BEEF-vdW on rescaled rev-vdW-DF2 geometries run on outward diffusion of O at the Ru(0001) surface, the most weakly bound atom of an adsorbed layer of 10.5 O atoms/nm² (6 per cell), with the others left on the surface, from its most stable site up to 2.15 Å deep to that on the surface (remark: not checked against measurements) finished: overall barrier (without zero-point energy) = 1.19 eV
B3LYP-D4/C-PCM run on breaking of the Si–C bond in SiF₃-CH₂SiH₃ (model cluster for SiC or SiCO) by aqueous H₃PO₄, 3 further explicit waters, etchant at 1 mol/L, associative path (remark: this method missed its lab check) finished: Gibbs energy rise at 25 °C (between the two points that set ωB97M-V's barrier) = 167.1 kJ/mol
r2SCAN+rVV10 run on β-Si₃N₄(0001) with NH₂ and NH coverages of 6.0 and 6.0 nm⁻², band of the antisymmetric deformation of CH3 bonded to O (4 modes per cell) at the reacting site after the step N-H* + SiPh(OMe)3 → N-SiPh(OMe)2* + MeOH, 1.5 nm² cell (remark: not checked against measurements; the product may have lower forms) finished: infrared intensity (per cell, field normal to the surface) = 3.2 km/mol
binary-encounter-Bethe (BEB) theory on G0W0 levels//ωB97X-D3(BJ) run on gaseous HfCl3(StBu), name: (tert-butanethiolato)trichlorohafnium (remark: not checked against measurements) finished: peak total electron-impact ionization cross section = 29.5 Å², electron energy at the peak of the ionization cross section = 69 eV
RPBE//rev-vdW-DF2 run on CH₃CH₂I* dissociation into C₂H₅* + I* on the Mo(110) surface at an acac coverage of 2.3 nm⁻², 1.75 nm² cell, acac: acetylacetonate (remark: the layer has a lower arrangement that the search missed; any barrier to entering the layer is left out) finished: energy of the transition state relative to the gas-phase reactant = 1.34 eV
RPBE//rev-vdW-DF2 run on reaction Si₂H₆* → 2 SiH₃* on Si-terminated NiSi₂(111) precovered with 1.7 PF₃ per nm², 1.15 nm² cell (remark: an adsorbed state may be short-lived; only an estimate, as no saddle converged) finished: reverse activation barrier from the separately adsorbed products = 2.10 eV
ωB97M-V//ωB97X-D3(BJ) run on gas-phase dissociation SeMe(OSiMe3) → SeMe + OSiMe3 (remark: not checked against measurements) finished: bond dissociation energy at 0 K = 2.76 eV
rev-vdW-DF2 run on bare Pt(111) surface, ordered monolayer of the phosphonic acid C7H9O3P (R-PO(OH)2 → RPO3H* + ½ H2, R = benzyl), 5 molecules per nm², 2 per cell (remark: this kind of calculation missed its lab check) finished: monolayer thickness (from the uncoated surface's top atom to the molecules', not counting H) = 8.4 Å
r2SCAN run on H at an interstitial site in amorphous In-Mg oxide (In:Mg = 5:1 at. ratio), 145-atom sample no. 6 (remark: a learned potential made the glass; the activation energy is too high, to judge by measurements on In-Ga-Zn oxides) finished: long-range migration barrier from the deepest site (charge +1) = 1.58 eV
r2SCAN run on C on the Si site at the Pnma NiSi(010)/Ta-terminated WC-type TaN(0001) coincidence interface, one solute atom per 1.42 nm², matched at 5:19 surface cells, rotated by 7.4°, TaN strained by 3.5% and -3% (remark: not checked against measurements; an idealized interface, with no sites tried inside the TaN; the host has moments that may be an artifact; the conductor would break within itself first) finished: free-surface segregation energy from a substitutional site in bulk NiSi (negative if bound) (solute on the TaN fracture surface) = -3.35 eV
r2SCAN+rVV10 run on Pca21-phase ZrO₂ doped with 6.25% Al and 3.12% Si (cation-site basis) and containing 1.56% compensating O vacancies (O-site basis), stress-free, one quasi-random Zr29Al2SiO63 cell (remark: the polar phase is strongly distorted) finished: mean polar displacement of the anions from their fluorite sites = 0.182 Å
HSE06 ΔSCF on r2SCAN geometries run on amorphous In-Zn oxide (In:Zn = 1:5), Zn atom (neighbours O at 1.95, 1.96 and 2.04 Å; H at 1.68 Å; nearest metal Zn at 2.97 Å; 1.68 Å from the defect) at an O vacancy holding two H (charge +2; as one H on metal and a hydroxyl; the missing O was bonded to 2 In and 2 Zn; nearest metals Zn at 1.8 Å, In at 2.4 Å, In at 2.4 Å, Zn at 2.8 Å and Zn at 3.6 Å) (remark: not checked against measurements; a learned potential made the glass; without the cell's charged background, about 0.2 eV higher per unit of positive charge) finished: core-level Zn 2p binding-energy shift (relative to its element's mean in the defect-free film) = 0.12 eV